DFT results

Compound  Case  Functional  Remark  Result
free-standing (0001) film of hexagonal La2O3, space group P-3m1, 6 cation layers thick  orientation referred to a 3.9 × 3.9 × 6.1 Å cell, 2×2 in-plane repeat, clean slab, 1 Sc replacing La per 53 Å² lateral cell, dopants in the central slab layers  one-shot HSE06 on r2SCAN+rVV10 orbitals and geometries  not checked against measurements  solution energy (taking up bixbyite Sc2O3 and giving off hexagonal La2O3) 1.032 eV per Sc
m-Hf0.5Zr0.5O2 (001) slab in vacuum (P21/c, 6 cation layers)  Hf and Zr planes in alternation, 2×1 cell, bare slab, 2 Sc substituted for Hf and 1 O vacancy per 53 Å² cell, dopants in the next-to-surface cation layer of the pre-doping lower-vacuum-level face  one-shot HSE06 on r2SCAN+rVV10 orbitals and geometries  not checked against measurements  solution energy (taking up bixbyite Sc2O3 and giving off monoclinic HfO2) 0.503 eV per Sc